Q: What does r²SCAN give for Fe2P-type CoNiP?
A: The shear modulus is 98 GPa and the Young's modulus is 258 GPa.

Task: estimate the GGA-PBEsol result for CaGeO3 perovskite (space group Pnma).
Answer: shear modulus 107 GPa and Young's modulus 269 GPa
Experiment gives it a shear modulus of 109 GPa (perovskite, isotropic aggregate value).